Computed values

Crystal  Symmetry  Method  Remark  Enthalpy of formation [eV per atom]
TaSiC2  P63mc  PBE  doubtful: it includes the strain energy of another functional's geometry  0.09
LiK5S3  P-62m  PBE+D3(BJ)  doubtful: it includes the strain energy of another functional's geometry  -1.11